Formula, Space group, System, Theory, Remark, Result, expt.
triclinic ordered PtSe1.4S0.2Te0.4, P1, dopant pair: middle, PET-MAD-S 1.6 (machine-learned potential), doubtful: it includes the strain energy of another functional's geometry, defect–defect interaction energy (negative if attractive) 0.043 eV, -
stannite Cu2HgSnSe4, -, "Nb substitutional on Sn, 1 in every 4 substituted", r2SCAN50, -, calculated width of the largest electronic gap close to E_F 2.839 eV; calculated highest occupied to lowest unoccupied eigenvalue gap 2.839 eV; total magnetic moment per cell 1 Bohr magnetons; maximum spin magnetic moment on a single atom 0.753 Bohr magnetons, "undoped Cu2HgSnSe4 (stannite, I-42m): band gap 0.17 eV (300 K, direct)"
orthorhombic Ca2RhPdSn4, Amm2, "neutral Sn-on-Pd antisite, 32-atom supercell, elemental reference states", HSE, doubtful: it includes the strain energy of another functional's geometry, formation enthalpy 2.51 eV, -
tetragonal TaNbSn(100) surface, I4mm, d_slab = 7.0 Å, HISS+SOC, -, DOS near E_F (about ±0.2 eV) 0.506 states/eV per atom, -
tetragonal Hf2Pd9Bi, P4/mmm, "neutral Pd vacancy defect (site 3 of 4), cell size N_atoms = 24", GGA-PBEsol, -, DOS near E_F (about ±0.4 eV) 0.340 states/eV per atom, -
monoclinic Ta3NbRu5Co, Cm, -, PET-OMat-S (machine-learned potential), -, polycrystalline shear wave velocity 2.733 km s⁻¹; Θ_D (elastic) 367.3 K, -
LaRh2, P63/mmc, "(10-10) surface, 13.9 Å film", r2SCAN+SOC, -, work function Φ 2.68 eV, -
monoclinic InAlBSb3(010) surface, Cm, d_slab = 4.2 Å, r²SCAN, -, electron affinity (EA) 3.70 eV, -
trigonal Fe2CoNi3(11-20) surface, P-3m1, d_slab = 4.9 Å, HSEsol, -, calculated VBM–CBM gap 0.00 eV, -
monoclinic NiVO4, C2/c, -, GGA-PBEsol, -, G_H 48.89 GPa; VRH-averaged elastic modulus E 125.2 GPa; maximum spin magnetic moment on a single atom 0.727 Bohr magnetons; Poisson's ratio (Hill) 0.281; polycrystalline P-wave velocity 6.039 km s⁻¹; polycrystalline shear wave velocity 3.335 km s⁻¹, -
Ge6SSeTe4, P1, "neutral Ge vacancy (next to 1 S and 5 Te), 24-atom cell, from the pure elements", GGA-PBEsol, -, formation enthalpy 0.53 eV, -
tetragonal LuMnRuSi2, I-4m2, -, r²SCAN, -, C13 98.91 GPa; C33 263.7 GPa; C44 94.95 GPa; maximum spin magnetic moment on a single atom 3.038 Bohr magnetons; Poisson's ratio (Hill) 0.261; polycrystalline P-wave velocity 5.707 km s⁻¹, -